Calculations on Li5NBr2 [Immm] (+2.25% shear strain between [010] and [100]) with PBEsol (remark: without LO-TO splitting) yield a top optical phonon of 660 cm⁻¹.
With HSE06, we obtain for Sn₂CuAu₂Ni [Immm] (+2.25% uniaxial strain along [001]) (remark: without LO-TO splitting) a top optical phonon of 182 cm⁻¹.
Calculations on Al₃CuNbTa [R3m] (+2% uniaxial strain along [1-100], other dimensions held) with PBEsol (remark: without LO-TO splitting) yield a top optical phonon of 526 cm⁻¹.
Experimentally, unstrained RuO2 (rutile, P42/mnm) has a highest zone-centre phonon of 716 cm⁻¹ (single crystal, B2g, highest of Raman-active modes only, Raman scattering). With PET-OMat-S (machine-learned potential), we obtain for rutile ruthenium dioxide (-2.25% biaxial strain in the (001) plane, other dimensions held) (remark: without LO-TO splitting) a top optical phonon of 755 cm⁻¹.
Calculations on Ca₅Sb₂OTe [P4/mmm] with HSE06 (remark: without LO-TO splitting) yield a top optical phonon of 355 cm⁻¹.
With r2SCAN, we obtain for Al₂In₂AsSb₃ [P4̄m2] (remark: without LO-TO splitting) a top optical phonon of 332 cm⁻¹.
With PET-MAD-S 1.6 (machine-learned potential), we obtain for ZnO [P63mc] (remark: without LO-TO splitting) a top optical phonon of 559 cm⁻¹.
Calculations on PdSr₃Ba [Pm3̄m] with PBEsol (remark: without LO-TO splitting) yield a top optical phonon of 132 cm⁻¹.
Calculations on In₅N₂PAs₂ [R3m] (+1.6% biaxial strain in the (0001) plane) with PET-OMAD-S (machine-learned potential) (remark: without LO-TO splitting) yield a top optical phonon of 513 cm⁻¹.
With r2SCAN, we obtain for GaHg₂AuTe₄ [I4̄2m] (remark: without LO-TO splitting) a top optical phonon of 187 cm⁻¹.
Calculations on Nb2Fe3Sn2 [R3m] (on the lattice of Nb2Ru3Sn2) with r2SCAN (remark: without LO-TO splitting) yield a top optical phonon of 247 cm⁻¹.
Calculations on Bi₃Ga₃Cd₃SeS₂ [Cm] with PBEsol (remark: without LO-TO splitting) yield a top optical phonon of 291 cm⁻¹.